First-principles data

BaAg8Te6 (R-3) | r²SCAN+rVV10 | DOS at E_F with SOC: 0.50 per eV per atom
Sc3Pd4Sn (P4/mmm) | r²SCAN | DOS at E_F with SOC: 0.56 per eV per atom
CuAu6Al2 (Fmmm) | r²SCAN | DOS at E_F with SOC: 0.28 per eV per atom
La3NiPt2In3 (P-62m) | r²SCAN | DOS at E_F with SOC: 0.85 per eV per atom
LaPt2Ga (Pnma) | r²SCAN | DOS at E_F with SOC: 0.55 per eV per atom
Ca3BiMn4O12 (Pm) | r²SCAN+U | DOS at E_F with SOC: 0.12 per eV per atom
Pd7SnAs2 (I4/mmm) | r²SCAN | DOS at E_F with SOC: 0.53 per eV per atom
LaIr2Zn2 (P4/mmm) | r²SCAN | DOS at E_F with SOC: 0.53 per eV per atom | cohesion energy calculated with SO coupling: 4.48 eV per atom
BaPtAuAl5 (Imm2) | r²SCAN | DOS at E_F with SOC: 0.25 per eV per atom
MgPdPtZn (I-4m2) | r²SCAN | DOS at E_F with SOC: 0.20 per eV per atom
Ag8Au2Zn (C2/m) | r²SCAN | DOS at E_F with SOC: 0.25 per eV per atom
La2Ni3IrSi4 (P4mm) | r²SCAN | DOS at E_F with SOC: 0.58 per eV per atom | cohesion energy calculated with SO coupling: 5.47 eV per atom
ErAu (Cmcm) | r²SCAN | DOS at E_F with SOC: 0.64 per eV per atom
TaRu2Zn (P4/mmm) | r²SCAN | DOS at E_F with SOC: 0.51 per eV per atom | cohesion energy calculated with SO coupling: 5.71 eV per atom
Sc6HfZr2 (C2/m) | r²SCAN | DOS at E_F with SOC: 1.15 per eV per atom | cohesion energy calculated with SO coupling: 4.56 eV per atom
Li4IrCuGe2 (P-4m2) | r²SCAN | DOS at E_F with SOC: 0.32 per eV per atom
Nb12PtAu3 (Pmmm) | r²SCAN | DOS at E_F with SOC: 1.45 per eV per atom
CuAu3Al (Cmcm) | r²SCAN | DOS at E_F with SOC: 0.27 per eV per atom
Rb2NaMnI6 (R-3m) | r²SCAN+U+rVV10 | DOS at E_F with SOC: 0.46 per eV per atom
CaAuIn3 (I4mm) | r²SCAN | DOS at E_F with SOC: 0.29 per eV per atom
Tl2Mn3O8 (C2/m) | r²SCAN+U | DOS at E_F with SOC: 0.09 per eV per atom
NbWPt14 (P4/mmm) | r²SCAN | DOS at E_F with SOC: 0.83 per eV per atom | cohesion energy calculated with SO coupling: 5.65 eV per atom
HfMnFeAl (F-43m) | r²SCAN | DOS at E_F with SOC: 0.31 per eV per atom | cohesion energy calculated with SO coupling: 4.59 eV per atom
Ta3VW6 (P2_1/m) | r²SCAN | DOS at E_F with SOC: 0.50 per eV per atom | cohesion energy calculated with SO coupling: 7.36 eV per atom